Computed values

When NiTi2P2 (P6_3/mmc) is calculated with DFT (r2SCAN), the net moment is 0.00 μB per atom.
We ran DFT (r2SCAN) on ordered InCr3Se2.5S3.5 (Imm2) and found that its density is 4.47 g/cm³ and its cohesive energy is 3.85 eV/atom.
We ran DFT (r2SCAN) on Mn3FeSe5 (P1) and found that its volume is 24.9 Å³ per atom.
When PdAl2S4 (P21/c) is calculated with r2SCAN+rVV10, the volume is 20.9 Å³ per atom.
When ZrLi2Br6 (P-31c) is calculated with DFT (r2SCAN), the density is 3.98 g/cm³, the energy above competing phases is 28 meV/atom and the cohesive energy is 3.53 eV/atom.
We ran DFT (r2SCAN) on Y4MgP3 (P63/mmc) and found that its net moment is 0.10 μB per atom.
When TiCuNaS3 (Cmcm) is calculated with DFT (r2SCAN), the density is 3.53 g/cm³, the cohesive energy is 4.31 eV/atom and the states at Fermi level is 0.059 per eV per atom.
We ran r2SCAN+rVV10 on Pb3SnSb2Te4 (R-3m) and found that its theoretical least direct gap is 0.14 eV.
We ran DFT (PBE) on potassium tetraiodozincate (P2_1/m) and found that its density is 3.48 g/cm³, its energy above competing phases is -3 meV/atom and its cohesive energy is 2.28 eV/atom.
We ran r2SCAN+U on TaMn2O6 (P4_2nm) and found that its volume is 10.5 Å³ per atom.
When CuLu2O4 (I4/mmm) is calculated with DFT (r2SCAN), the energy of formation is -2.90 eV per atom.
We ran DFT (PBE) on gamma-cesium lead iodide (Pnma) and found that its net moment is 0.00 μB per atom.
When Cs2AuO (Pnnm) is calculated with hybrid DFT (HSE06), the theoretical band gap is 2.61 eV.
When SnIrZr (P-62c) is calculated with DFT (r2SCAN), the energy of formation is -0.83 eV per atom.
We ran DFT (r2SCAN) on PbPdLa (P-62m) and found that its density is 10.00 g/cm³, its energy above competing phases is -59 meV/atom, its cohesive energy is 4.48 eV/atom and its states at Fermi level is 0.31 per eV per atom.
We ran DFT (r2SCAN) on BaFe2O2Se2 (C2/m) and found that its largest atomic moment is 3.24 μB, its magnetisation is 0.00 T and its lead of parallel spins over the best other order is -493 meV per magnetic atom.
We ran DFT (r2SCAN) on BeVSi (P6_3/mmc) and found that its net moment is 0.00 μB per atom.
When Mn3CaSi2 (P6/mmm) is calculated with DFT (r2SCAN), the theoretical band gap is 0.00 eV.
We ran DFT (PBE) on Pd4Ti3Sb4 (P-43m) and found that its energy of formation is -0.56 eV per atom.
We ran the RPA on the volume (on PBEsol's orbitals) on Li8Sb2O9 (P-1) and found that its volume by the RPA is 9.63 Å³ per atom.
When Li2MnN3 (Cmc21) is calculated with DFT (r2SCAN), the net moment is 0.00 μB per atom.
When Cr3FeNi2O8 (R3m) is calculated with r2SCAN+U, the density is 5.25 g/cm³ and the energy above competing phases is 19 meV/atom.
When Li2Ta3Ir2Al (I-42d) is calculated with DFT (PBE), the net moment is 0.00 μB per atom.
When LiGaSe2 (I-42d) is calculated with hybrid DFT (HSE06), the energy of formation is -1.05 eV per atom.